Calculated properties

PBEsol+DMFT run on Ti8C4NO3 in R-3m finished: largest lasting moment of a d shell in the paramagnet = 0.081 μB, largest instantaneous moment of a d shell = 1.507 μB
PBEsol+DMFT run on trigonal Mo₇CrN₈ in P3m1, trigonal, point defect Bi_Mo (site 3 of 3), 1 out of 14 finished: largest lasting moment of a d shell in the paramagnet = 1.100 μB, largest instantaneous moment of a d shell = 2.145 μB
PBEsol+DMFT run on L12-ordered Fe₃Pt finished: largest lasting moment of a d shell in the paramagnet = 1.931 μB, largest instantaneous moment of a d shell = 2.469 μB
PBEsol+DMFT run on tetragonal ZrTiPd (100) surface in I4mm, tetragonal, 7.9 Å thin film finished: largest lasting moment of a d shell in the paramagnet = 0.366 μB, largest instantaneous moment of a d shell = 1.710 μB, mass enhancement of the quasiparticles = 1.144
PBEsol+DMFT run on orthorhombic CoPdZrSi₂ in F222, orthorhombic finished: largest lasting moment of a d shell in the paramagnet = 0.429 μB, largest instantaneous moment of a d shell = 1.420 μB, mass enhancement of the quasiparticles = 1.457
PBEsol+DMFT run on monoclinic Nb₂NiAs (010) surface in P2₁/m, monoclinic, 3.6 Å thin film finished: largest lasting moment of a d shell in the paramagnet = 0.199 μB, largest instantaneous moment of a d shell = 1.781 μB, mass enhancement of the quasiparticles = 1.218
PBEsol+DMFT run on cubic Mn₂CoAl in F-43m, cubic, point defect Au_Al, 1 out of 8 finished: largest lasting moment of a d shell in the paramagnet = 3.252 μB, largest instantaneous moment of a d shell = 3.485 μB
PBEsol+DMFT run on CoPt₂Ni, slab cut parallel to the (100) plane, t_film ≈ 9 Å, surface ∥ parent {110}_tet finished: largest lasting moment of a d shell in the paramagnet = 1.792 μB, largest instantaneous moment of a d shell = 1.982 μB
PBEsol+DMFT run on SrLaVO4 in Cmcm finished: largest lasting moment of a d shell in the paramagnet = 1.833 μB, largest instantaneous moment of a d shell = 2.117 μB
PBEsol+DMFT run on Na2Mn3Cl8 in R-3m finished: largest lasting moment of a d shell in the paramagnet = 4.874 μB, largest instantaneous moment of a d shell = 4.887 μB
PBEsol+DMFT run on AgNbSe3 in Cmcm finished: largest lasting moment of a d shell in the paramagnet = 0.000 μB, largest instantaneous moment of a d shell = 1.676 μB, mass enhancement of the quasiparticles = 1.045
PBEsol+DMFT run on RuAl2 in I4/mmm, Bi substituting for Al, 1 in 18 finished: largest lasting moment of a d shell in the paramagnet = 0.182 μB, largest instantaneous moment of a d shell = 1.405 μB
PBEsol+DMFT run on monoclinic Rh₂Co₃Ni in C2/m, monoclinic finished: largest lasting moment of a d shell in the paramagnet = 0.877 μB, largest instantaneous moment of a d shell = 1.672 μB, mass enhancement of the quasiparticles = 2.064
PBEsol+DMFT run on hexagonal Mg₂FeGa₃ (10-10) surface in P6₃/mmc, hexagonal, 4.5 Å thin film finished: largest lasting moment of a d shell in the paramagnet = 1.568 μB, largest instantaneous moment of a d shell = 2.165 μB, mass enhancement of the quasiparticles = 2.692
PBEsol+DMFT run on ZrCoBC, slab cut parallel to the (100) plane, thickness ≈ 10 Å, indices referred to the ordered cell, Mn substituted for the outermost Co finished: largest lasting moment of a d shell in the paramagnet = 3.088 μB, largest instantaneous moment of a d shell = 3.342 μB
PBEsol+DMFT run on cubic ScIrCoSn (110) surface in F-43m, cubic, 8.9 Å thin film finished: largest lasting moment of a d shell in the paramagnet = 0.711 μB, largest instantaneous moment of a d shell = 1.527 μB, mass enhancement of the quasiparticles = 1.843
PBEsol+DMFT run on tetragonal CrPdAu₂ in P4/mmm, tetragonal finished: largest lasting moment of a d shell in the paramagnet = 4.433 μB, largest instantaneous moment of a d shell = 4.503 μB
PBEsol+DMFT run on Zr4NbC5 in I4/mmm, W substituting for Zr (site 2 of 2), 25% W finished: largest lasting moment of a d shell in the paramagnet = 0.057 μB, largest instantaneous moment of a d shell = 1.649 μB
PBEsol+DMFT run on IrFe6Ru2 in Immm finished: largest lasting moment of a d shell in the paramagnet = 0.947 μB, largest instantaneous moment of a d shell = 2.061 μB, mass enhancement of the quasiparticles = 2.160
PBEsol+DMFT run on rhombohedral Hf₄Cr₃C₂N₅ in R3m, rhombohedral, point defect Zr_Hf (site 3 of 4), dopant: Zr, 8.33% finished: largest lasting moment of a d shell in the paramagnet = 2.239 μB, largest instantaneous moment of a d shell = 2.637 μB
PBEsol+DMFT run on cubic CrSbSe (001) surface in P2₁3, cubic, 9.4 Å thin film finished: largest lasting moment of a d shell in the paramagnet = 3.910 μB, largest instantaneous moment of a d shell = 4.053 μB
PBEsol+DMFT run on tetragonal CaIrNiP₂ (100) surface in I-4m2, tetragonal, 5.9 Å thin film finished: largest lasting moment of a d shell in the paramagnet = 0.082 μB, largest instantaneous moment of a d shell = 0.975 μB, mass enhancement of the quasiparticles = 1.104
PBEsol+DMFT run on monoclinic IrCo₃Te₈ in C2/m, monoclinic, 2D sheet, 1L finished: largest lasting moment of a d shell in the paramagnet = 0.109 μB, largest instantaneous moment of a d shell = 1.325 μB
PBEsol+DMFT run on tetragonal Co₈Pt in I4/mmm, tetragonal, neutral point defect V_Co (next to 11 Co and 1 Pt), 27 atoms/cell finished: largest lasting moment of a d shell in the paramagnet = 1.168 μB, largest instantaneous moment of a d shell = 1.747 μB
PBEsol+DMFT run on TiRh3 in Pm-3m, Re substituting for Ti, 25% Re finished: largest lasting moment of a d shell in the paramagnet = 0.057 μB, largest instantaneous moment of a d shell = 1.553 μB
PBEsol+DMFT run on tetragonal K₅CoSeO₂ in P4/mmm, tetragonal, point defect Sb_Se, 1 out of 4 finished: largest lasting moment of a d shell in the paramagnet = 1.992 μB, largest instantaneous moment of a d shell = 2.110 μB
PBEsol+DMFT run on orthorhombic K₂CuPbN₆O₁₂ in Fmmm, orthorhombic, neutral point defect V_O, 44 atoms/cell (remark: doubtful: the result may have an error that comes from the set-up or the analysis) finished: largest lasting moment of a d shell in the paramagnet = 0.002 μB, largest instantaneous moment of a d shell = 0.224 μB
PBEsol+DMFT run on orthorhombic Fe₃CoPdNi₃ in Pmm2, orthorhombic finished: largest lasting moment of a d shell in the paramagnet = 2.586 μB, largest instantaneous moment of a d shell = 2.782 μB
PBEsol+DMFT run on orthorhombic Ti₄AgAu₅ in Cmmm, orthorhombic finished: largest lasting moment of a d shell in the paramagnet = 0.440 μB, largest instantaneous moment of a d shell = 1.706 μB, mass enhancement of the quasiparticles = 1.404
PBEsol+DMFT run on tetragonal K₃Ni₂F₇ in I4/mmm, tetragonal, point defect O_F (site 3 of 3), 1 out of 14 (remark: not the ground state) finished: largest lasting moment of a d shell in the paramagnet = 1.924 μB, largest instantaneous moment of a d shell = 1.943 μB
PBEsol+DMFT run on tetragonal Cr₂Mn₃Al (110) surface in P4/mmm, tetragonal, 5.9 Å thin film finished: largest lasting moment of a d shell in the paramagnet = 2.438 μB, largest instantaneous moment of a d shell = 2.982 μB
PBEsol+DMFT run on cubic V₃P in Pm-3n, cubic, point defect Se_P, 1 out of 8 finished: largest lasting moment of a d shell in the paramagnet = 0.124 μB, largest instantaneous moment of a d shell = 1.853 μB